Calculated properties

compound  system  theory  remark  WF shift vs. uncoated substrate (flat-band vacuum-level step) [eV]
clean (-111) surface of monoclinic HfO2  ordered monolayer of the carboxylic acid C12H25NO2 (R-COOH → RCOO* + H*, R = 11-aminoundecyl, H* on a surface anion), 2.29 molecules per nm², 1 per cell  optB88-vdW on rev-vdW-DF2 geometries  this kind of calculation missed its lab check; such changes were mostly too negative  -2.02